Simulation summary

crystal  space group  case  theory  remark  result
Na4Zn2FeCuF12  Cm  -  DFT-PBEsol  doubtful: the cell and its end members may not have kept one structure  Na2ZnFeF6–Na2ZnCuF6 mixing energy (Amm2 endmembers as reference) -22.53 meV per atom
SrPb2Te3  P-3m1  (11-20) surface, 11.5 Å film  DFT-PBEsol  -  E_surf 0.49 J m⁻²
monoclinic HgTl2Se2  No. 14  neutral mercury self-interstitial, 30-atom supercell  hybrid DFT (HSE06)  -  calculated gap between the highest occupied and lowest unoccupied levels 0.000 eV
rhombohedral Ga4InN2As3 (11-20) surface  No. 160  film 7.4 angstroms in thickness  hybrid DFT (HSE06)  -  calculated E_gap 1.67 eV
tetragonal Ni2UAs2 (100) surface  No. 129  film 8.3 angstroms in thickness  hybrid DFT (HSE06)  -  average DOS within approximately ±0.2 eV of the Fermi level 0.220 states/eV per atom; spin polarisation in the vicinity of the Fermi level 28.37 %; maximum local spin moment 2.432 μB
tetragonal Al5RhZr  No. 123  neutral rhodium self-interstitial, relative to the pure elements, supercell of 28 atoms  SevenNet-0 (machine-learned potential)  -  formation energy -1.53 eV
tetragonal scheelite VBiO4  -  cadmium dopant on a vanadium site, site fraction 1/4  TPSSh  doubtful: a hybrid seldom loses a moment, so this one has probably kept a false state from its start  calculated largest eigenvalue gap in the neighborhood of the Fermi level 1.097 eV; calculated gap between the highest occupied and lowest unoccupied levels 0.000 eV; net spin magnetization integrated over the cell 0.000 μB; maximum local spin moment 0.000 μB
rhombohedral CuRh3Y2  No. 166  -  DFT-PBEsol  -  c33 245.6 GPa; c44 42.00 GPa; polycrystalline Poisson's ratio ν (Hill average) 0.343
orthorhombic Sn5Ag  No. 69  neutral tin vacancy (site 2 of 3), 24-atom supercell  rev-vdW-DF2  -  average DOS within approximately ±0.4 eV of the Fermi level 0.450 states/eV per atom
Hf4In2BN  P-3m1  (10-10) surface, 14.4 Å film  optB88-vdW  -  work function φ 3.87 eV
tetragonal FeTi4 (100) surface  No. 87  film 14.1 angstroms in thickness  OFR2  -  average DOS within approximately ±0.2 eV of the Fermi level 1.172 states/eV per atom
tetragonal GaOs4  No. 87  -  DFT (LDA)  -  average DOS within approximately ±0.4 eV of the Fermi level 0.960 states/eV per atom